DFT results

a free-standing (210) film of 11 cation layers cut from rock salt (Fm-3m) MgO, bare by r2SCAN+rVV10 (remark: not checked against measurements) => surface stress along the cell's 4.19 Å edge (positive if tensile) 4.90 N/m, surface stress perpendicular to the cell's 4.19 Å edge (positive if tensile) -1.78 N/m, magnitude of the shear surface stress along the cell's 4.19 Å edge 0.00 N/m
Ga-Zn-O in the amorphous phase (Ga:Zn at. ratio 5:1), Ga atom (neighbours O at 1.84, 1.84 and 1.88 Å; H at 1.55 Å; nearest metal Zn at 3.01 Å; 1.55 Å from the defect) at an O vacancy holding one H (charge -1; as H on metal; the missing O was bonded to 2 Ga and 2 Zn; nearest metals Ga at 1.4 Å, Ga at 1.7 Å, Ga at 2.1 Å, Ga at 3.0 Å and Ga at 3.6 Å) by LAK ΔSCF on r2SCAN geometries (remark: not checked against measurements; a learned potential made the glass; metals trap two of the electrons, and in HSE06 such forms are almost never as stable as charge +1; without the cell's charged background, about 0.2 eV higher per unit of positive charge) => core-level Ga 2p binding-energy shift (relative to its element's mean in the defect-free film) -0.36 eV
gaseous Zn(NCO)2, name: bis(isocyanato)zinc by B2GP-PLYP-D3(BJ)//ωB97X-D3(BJ) (remark: not checked against measurements) => vertical ionization energy 10.77 eV, adiabatic ionization energy 10.96 eV, vertical electron affinity 0.19 eV, adiabatic electron affinity 1.29 eV, anion vertical detachment energy 2.66 eV
otherwise H-covered Si(001)-2×1, reaction SiH2Cl2(g) → SiH2Cl* + Cl* (dissociative adsorption; SiH2Cl goes to the Si atom and Cl to the Ge atom) at neighbouring atoms of two dimers in one row (bare Si and bare Ge), 2.36 nm² cell by transition-state theory on HSE06-D3(BJ)//r2SCAN+rVV10 (remark: r2SCAN+rVV10 missed its lab check on barriers) => log10 of the rate of crossing the barrier in s⁻¹ (from the gas at 1 Torr, per free site, 400 °C) 3.8, log10 of the rate of crossing the barrier in s⁻¹ (from the gas at 1 Torr, per free site, 600 °C) 3.3, log10 of the rate of crossing the barrier in s⁻¹ (from the gas at 1 Torr, per free site, 800 °C) 3.0, log10 of the rate of crossing the barrier in s⁻¹ (from the gas at 1 Torr, per free site, 1000 °C) 2.9, log10 of the rate constant of crossing the barrier in s⁻¹ (from the adsorbed state, 400 °C) 10.8, log10 of the rate constant of crossing the barrier in s⁻¹ (from the adsorbed state, 600 °C) 11.0
4H-SiC(0001), with one H on each top Si atom, after adsorbing 4.1 H per nm², removal of one surface atom as SiH4(g), 0.98 nm² surface cell by HSE06//r2SCAN+rVV10 (remark: not checked against measurements; a rebuilt layer, which a real surface needn't reach; an upper bound; on the hexagonally stacked one of this polytype's two terraces) => removal energy (at the easiest site found, with any ligands taken from the surface) 1.38 eV
amorphous TiO2 with 4.1×10¹⁴ OH/cm², reaction [C6H6N]* + HfCl4 → Cl* + [C6H6N]HfCl3 at a full inhibitor layer of aniline (bound by aniline + OH* → C6H6N* + H2O; 2.7 per nm²), less one molecule per cell,, cell footprint 1.46 nm², gas pressure set to 10 Pa by transition-state theory on HSE06-D3(BJ)//r2SCAN+rVV10 (remark: not checked against measurements; in the adsorbed product the ligand only bridges to the surface; no saddle was found; one patch of a glass that a learned potential made; the product can fall back, so it assumes a further step that takes 1 s; the products lie above the transition state; with estimated vibrations) => log10 of the net rate per site in s⁻¹, ignoring competing reactions (150 °C) -14.1, log10 of the net rate per site in s⁻¹, ignoring competing reactions (250 °C) -11.2, log10 of the net rate per site in s⁻¹, ignoring competing reactions (350 °C) -6.7
COH adsorbed on Ir(211) by r2SCAN+rVV10//rev-vdW-DF2 (remark: the same calculation in rev-vdW-DF2 missed its lab check) => formation energy (against CH4(g), H2O(g) and H2(g)) 0.70 eV
SiO2 on strained Si0.75Ge0.25(110) lattice-matched in plane to Si, Si atom (bonded to 4 Si at 2.34 to 2.35 Å; 2.6 Å from the defect's centre; 6.5 Å into the Si0.75Ge0.25 from the interface) at interstitial H (charge -1; 8.5 Å into the Si0.75Ge0.25 from the interface) in a stack by PBEsol ΔSCF on HSE06 geometries (remark: atoms' shifts narrowly missed their lab check; one small model of the interface; the frozen core made Si's shifts 12% too large in test molecules) => core-level Si 2p binding-energy shift (relative to the mean line inside the Si0.75Ge0.25 without the defect) -0.49 eV, initial-state part of the Si 2p shift (relative to the mean line inside the Si0.75Ge0.25 without the defect) -0.50 eV, final-state (screening) part of the Si 2p shift (relative to the mean line inside the Si0.75Ge0.25 without the defect) 0.01 eV
L10 TiGa by r2SCAN + spin-orbit coupling (remark: not checked against measurements) => ballistic conductance per area (across the (001) plane) 0.611 ×10¹⁵ S/m², ballistic conductance per area (across the (100) plane) 0.763 ×10¹⁵ S/m², ballistic conductance per area (across the (110) plane) 0.829 ×10¹⁵ S/m², ballistic conductance per area (across the (101) plane) 0.744 ×10¹⁵ S/m², ballistic conductance per area (across the (111) plane) 0.815 ×10¹⁵ S/m², ballistic conductance per area (mean over all planes) 0.761 ×10¹⁵ S/m²
gas-phase reaction SiH2Me2 + NH3 → SiH2Me(NH2) + CH4 by r2SCAN-D4//PBE0-D3(BJ) => reaction enthalpy at 298 K -52.0 kJ/mol
hydroxylated monoclinic HfO2(-111), with 2.3 terminal OH and 2.3 bridging OH per nm², reaction O-H* + O-HfI3* → (O)2HfI2* + HI (later ligand exchange; following O-H* + HfI4 → O-HfI3* + HI; the grafted Hf is bonded to two O and one OH of the surface), 1.31 nm² cell by RPBE//r2SCAN+rVV10 (remark: not checked against measurements) => reaction energy (to the separated products) 0.88 eV, reaction energy (to the separated products, at the best site found) 0.80 eV, reaction energy (to the adsorbed products, before desorption) 0.86 eV, desorption energy of the gaseous product 0.02 eV
gas-phase dissociative electron attachment e⁻ + SiMe(OMe)3 → SiMe(OMe)2 + OCH3⁻ by B2GP-PLYP-D3(BJ)//ωB97X-D3(BJ) (remark: not checked against measurements) => thermochemical threshold energy at 0 K 3.74 eV
interstitial Ga inside the layer of free-standing monolayer GaS by r2SCAN+rVV10 (remark: the same atoms are lower as another defect; not checked against measurements) => binding energy of the free neutral atom to the sheet (positive if bound) -0.47 eV
gas-phase reaction Cu(OEt) → Cu(OH) + C2H4 by PBE0-D3(BJ) => magnitude of the transition state's imaginary frequency 1257 cm-1, C-H distance in the transition state (breaking bond) 1.601 Å, O-C distance in the transition state (breaking bond) 1.519 Å, O-H distance in the transition state (forming bond) 1.114 Å
amorphous Ta2O5 with 4.7×10¹⁴ OH/cm², tricarbonyl(trimethylenemethane)ruthenium adsorbed on a full inhibitor layer of trimethoxy(propyl)silane (bound by Si(nPr)(OMe)3 + H* → SiC5H13O2* + CH4O; 1.6 per nm²), less one molecule per cell,, 1.27 nm² supercell by HSE06-D3(BJ)//r2SCAN+rVV10 (remark: not checked against measurements; one patch of a glass that a learned potential made; the slab has a lower form) => molecular adsorption energy (negative if bound) -0.79 eV
amorphous InGaZnO4 generated with a cooling rate of 3 K/ps, In atom (neighbours O at 2.06, 2.13, 2.14, 2.14 and 2.31 Å; nearest metal Zn at 2.96 Å; 2.16 Å from the defect) at an O vacancy (charge +1; the missing O was bonded to 3 In; nearest metals In at 2.1 Å, In at 2.2 Å, In at 2.3 Å, Zn at 2.9 Å and Ga at 3.4 Å) by LAK on r2SCAN geometries (remark: a learned potential made the glass; this form is never the stable one in HSE06) => net s spin on the atom (in its PAW sphere) 0.022 electrons, net p spin on the atom (in its PAW sphere) 0.024 electrons, net d spin on the atom (in its PAW sphere) 0.010 electrons
adsorbed Co monomer on the clean (001) surface of beta-Mo2N by r2SCAN+rVV10 (remark: this method missed its lab check on metal adatoms; the slab's magnetism may be an artefact) => adsorption energy from the free atom (negative if bound) -3.762 eV
Ga2O3 (amorphous), H atom (neighbours Ga at 1.65 Å (which has 4 O), Ga at 1.93 Å (4 O); nearest O at 2.42 and 2.64 Å) at an O vacancy holding one H (charge +1; as H on metal; the missing O was bonded to 3 Ga; nearest metals Ga at 1.8 Å, Ga at 2.0 Å, Ga at 2.9 Å, Ga at 3.0 Å and Ga at 3.4 Å) by r2SCAN meta-GGA (remark: such values missed their lab check, which had only other elements; a learned potential made the glass) => quadrupole coupling C_Q of ²H 0.050 MHz, field-gradient asymmetry η 0.57
single ruthenium adatom on a suspended pristine graphene membrane, landing site, 72 atoms in the sheet supercell by r2SCAN+rVV10 => work function (on the atom's side) 3.82 eV
beta-Si3N4 (0001) (clean surface), surface N atom (bonded to 2 Si, and to S of the adsorbate; 0.2 Å below the adsorbate-free surface's top heavy atom) beside reacted EtSH (split into C2H5S (on N and Si) and H (on Si)), adsorbed at an areal density of 0.67/nm² by r2SCAN+rVV10 (remark: the surface is metastable, as it has a lower form; other products may be lower) => bond length N-Si 1.77 Å, bond length N-S (to the adsorbate) 1.69 Å
a 5-layer stack of MoS2 in AbA CaC AbA BcB CbC stacking, sites lettered from the bottom, anions in capitals by HSE06 on r2SCAN+rVV10 geometries (remark: not checked against measurements) => calculated band gap 1.5 eV
amorphous SiO2 with 4.1 OH per nm², reaction O-[C4H12NSi]* + Hf(OtBu)4 → O-Hf(OtBu)3* + [C4H12NSi]OtBu (Hf(OtBu)4 = tetrakis(tert-butoxo)hafnium) at a full inhibitor layer of bis(dimethylamino)dimethylsilane (bound by SiMe2(NMe2)2 + H* → SiC4H12N* + C2H7N; 2.1 per nm²), 1.45 nm² cell by r2SCAN+rVV10 (remark: not checked against measurements; one patch of a glass that a learned potential made; the slab has a lower form) => transition-state energy (relative to the separated reactants) 1.99 eV, reaction energy (from the separated reactants to the adsorbed products) 1.28 eV, reaction energy (from the separated reactants to the separated products) 0.22 eV
HfSiO4 [I41/amd], N on O's site, charge +2, spin 1/2, about C1 symmetry, nucleus: O with 1 Si at 1.60 Å and 2 Hf at 2.14 to 2.31 Å, 2.8 Å from the atom with the most spin by r2SCAN on HSE06 geometries (remark: a lower, rearranged state exists) => quadrupole coupling eQVzz/h of ¹⁷O -2.59 MHz, net spin on the atom (in its Voronoi cell) 0.030 electrons
wurtzite AlN with Ge on 18.8% of the cation sites and compensating vacancies on 6.25% of the cation sites, stress-free, one quasi-random Al36Ge9N48 cell, uniform polarization reversal through the layered hexagonal structure by r2SCAN meta-GGA (remark: not checked against measurements) => switching barrier 234.8 meV per formula unit, energy of the reversed state relative to the start, with the dopants left in place 10.3 meV per formula unit, spontaneous polarization (half the charge switched along c) 135.6 μC/cm²